Computed values

| Compound | Case | Method | Remark | 200 °C forward rate constant, log10(k/s⁻¹) | 300 °C forward rate constant, log10(k/s⁻¹) | 400 °C forward rate constant, log10(k/s⁻¹) | log10 of the reverse rate coefficient in s⁻¹ per surface site at 300 °C, for unit coverages of the reacting species |
|---|---|---|---|---|---|---|---|
| the reaction Rh(CF3C(O)CC(CF3)O)* → Rh* + CF3C(O)CC(CF3)O* on Rh(211) | - | harmonic transition-state theory on r2SCAN+rVV10//rev-vdW-DF2 | the same calculation in rev-vdW-DF2 missed its lab check on barriers; an earlier saddle may be higher; the slab's lower magnetic state isn't used | 7.5 | 8.4 | 9.1 | 9.7 |
| the reaction RuO(PhEt)* → Ru(PhEt)* + O* on Ru(10-15) | PhEt: ethylbenzene | harmonic transition-state theory on RPBE//rev-vdW-DF2 | the barrier may be too low, as DFT didn't follow the whole path | 9.4 | 10.0 | 10.5 | 4.5 |